Q: What does DFT-PBEsol give for interstitial Li in 4H-SiC (P63mc) (4H polytype, charge +1)?
A: The nearest-neighbor Li–C distance (4 C atoms) is 1.89 Å, the Li–C bond-stretching force constant (4 nearest C neighbours) is 5.0 eV/Å², the nearest-neighbor Li–Si distance (6 Si atoms) is 2.26 Å and the Li–Si bond-stretching force constant (6 nearest Si neighbours) is 4.7 eV/Å².

Q: What does DFT-PBEsol give for interstitial Li (Liᵢ) in carbon (C) (Fd3̄m, cubic) (charge +1) (remark: from a small supercell, whose images affect the defect strongly)?
A: The nearest-neighbor Li–C distance (4 C atoms) is 1.62 Å, the Li–C bond-stretching force constant (4 nearest C neighbours) is 16.2 eV/Å², the lithium–carbon separation for the 5th to 10th closest neighbouring carbon atoms is 1.83 Å and the k_stretch(Li–C) for the 5th–10th nearest C is 6.7 eV/Å².